We ran HSE06-D3(BJ)//r²SCAN+rVV10 on Mo(CO)6 adsorbed on NH₂-terminated α-cristobalite SiO₂(101) (4.9 NH₂/nm²) (surface cell area 1.63 nm²) (remark: not checked against measurements; the slab has a lower form; the surface is metastable, as it has a lower form) and found that its adsorption energy of the intact molecule, negative when bound is -0.56 eV.
When the reaction Ru(tmm)(CO)3 → C7H5O3Ru* + H* (by C-H scission; Ru(tmm)(CO)3 = tricarbonyl(trimethylenemethane)ruthenium) at a full inhibitor layer of pyridine (bound by pyridine → C5H4N* + ½ H2; 4.7 per nm²), less one molecule per cell, on bare W(110) (1.48 nm² cell, gas at 10 Pa) is calculated with transition-state theory on rev-vdW-DF2//r²SCAN+rVV10 (remark: not checked against measurements; the inhibitors move aside, over an unknown barrier; the top may be a constrained point on the way into the layer; with estimated vibrations), the Arrhenius activation energy at 250 °C, relative to the adsorbed state is 0.49 eV, the decadic logarithm of the rate coefficient in s⁻¹ for reaction out of the adsorbed state at 250 °C is 5.6, the log10 of the rate constant of the reverse reaction in s⁻¹ at 250 °C is 5.1 and the log10 of the reaction probability at 250 °C is -6.5.
When the reaction [C4H9S]* + ZnEt2 → Et* + [C4H9S]ZnEt (ZnEt2 = diethylzinc) at a full inhibitor layer of butanethiol (bound by BuSH → C4H9S* + ½ H2; 5.6 per nm²), less one molecule per cell, on bare TiN(100) (1.78 nm² cell, gas at 10 Pa) is calculated with transition-state theory on r²SCAN+rVV10 (remark: not checked against measurements; the reference layer relaxed to a lower form; with estimated vibrations), the log10(net TOF / s⁻¹) at 150 °C, without competing reactions is -7.3, the log10(net TOF / s⁻¹) at 250 °C, without competing reactions is -5.0 and the log10(net TOF / s⁻¹) at 350 °C, without competing reactions is -3.5.
We ran transition-state theory on r²SCAN+rVV10 (no better than guessing on published processes) on the initial uptake of (1,3-cyclohexadiene)(p-cymene)ruthenium with no inhibitor on TiN(111) with a full O layer on the sites of the next N layer and one third of the O terminated by H, versus amorphous SiO₂ (4.1 OH/nm²) (gas-phase precursor at a pressure of 10 Pa) (remark: this method missed its lab check on sticking probabilities; first steps on ideal surfaces, not a film's selectivity; one patch of a glass that a learned potential made; the limits are for a further step that takes 1 s or no time; the slab has a lower form; this approach missed its lab check on selectivity; uptake on SiO2 may be too low) and found that its lower end of the estimated range of log10 of the oxidised TiN versus SiO₂ uptake-rate ratio at 150 °C is -9.5, its lower end of the estimated range of log10 of the oxidised TiN versus SiO₂ uptake-rate ratio at 250 °C is -9.0, its lower end of the estimated range of log10 of the oxidised TiN versus SiO₂ uptake-rate ratio at 350 °C is -7.2, its upper limit of log10 of the uptake rate on oxidised TiN over that on SiO₂ at 150 °C is 7.1, its upper limit of log10 of the uptake rate on oxidised TiN over that on SiO₂ at 250 °C is 5.1 and its upper limit of log10 of the uptake rate on oxidised TiN over that on SiO₂ at 350 °C is 6.7.
We ran transition-state theory on HSE06-D3(BJ)//r²SCAN+rVV10 on tetrakis(dimethylamido)hafnium adsorbed on a full inhibitor layer of bis(dimethylamino)dimethylsilane (bound by SiMe2(NMe2)2 + H* → SiC4H12N* + C2H7N; 2.0 per nm²), less one molecule per cell, on amorphous MoO₃ with 4.1 OH/nm² (model of the native oxide on Mo) (surface cell area 1.46 nm²) (remark: not checked against measurements; its electronic state is in doubt; one patch of a glass that a learned potential made; with estimated vibrations) and found that its Arrhenius activation energy of molecular desorption at 250 °C is 1.84 eV, its log10 k_des (k_des in s⁻¹) for desorption of the intact molecule at 150 °C is -1.5, its log10 k_des (k_des in s⁻¹) for desorption of the intact molecule at 250 °C is 2.7 and its log10 k_des (k_des in s⁻¹) for desorption of the intact molecule at 350 °C is 5.5.
We ran rev-vdW-DF2//r²SCAN+rVV10 on the reaction Ru(EtCp)2 → Ru(EtCp)* + EtCp* (Ru(EtCp)2 = bis(ethylcyclopentadienyl)ruthenium) at a full inhibitor layer of butylsilane (bound by SiH3(nBu) → SiC4H11* + ½ H2; 6.1 per nm²) on clean Cu(111) (surface cell area 1.48 nm²) (remark: not checked against measurements; a surface atom is drawn up, over an unknown barrier; from a constrained structure, not a true saddle; its electronic state is in doubt) and found that its transition-state energy relative to the separated reactants is 4.87 eV and its energy barrier with respect to the adsorbed state is 5.31 eV.
We ran transition-state theory on optB88-vdW//r²SCAN+rVV10 on the reaction CoCp2 → C10H9Co* + H* (by C-H scission; CoCp2 = bis(cyclopentadienyl)cobalt) at a full inhibitor layer of acetylacetone (enol) (bound by Hacac → C5H7O2* + ½ H2; 2.5 per nm²), less one molecule per cell, on bare Ru(0001) (1.57 nm² cell, gas at 10 Pa) (remark: not checked against measurements; with estimated vibrations) and found that its Arrhenius activation energy at 250 °C, relative to the adsorbed state is 0.15 eV, its decadic logarithm of the rate coefficient in s⁻¹ for reaction out of the adsorbed state at 250 °C is 10.3, its log10 of the rate constant of the reverse reaction in s⁻¹ at 250 °C is 10.5 and its log10 of the reaction probability at 250 °C is 0.0.
We ran transition-state theory on rev-vdW-DF2//r²SCAN+rVV10 on the reaction Ru(cymene)(chd·H)* + H2 → RuH(cymene)(chd·H)* + H* (with that H on an atom that held the fragment) on amorphous HfO₂ at an OH density of 6.7 per nm² on which Ru(cymene)(chd) has bound as O-Ru(cymene)(chd·H)* by taking H from a surface O-H* (1.19 nm² supercell, gas pressure 10 Pa) (remark: not checked against measurements; a lower path may exist; one patch of a glass that a learned potential made; with estimated vibrations) and found that its decadic logarithm of the rate coefficient in s⁻¹ for reaction out of the adsorbed state at 250 °C is -1.6.